monoclinic PbSc2ZrO6 (space group No. 14) by MACE-MPA-0 (machine-learned potential) → atomic volume 14.1 Å^3/atom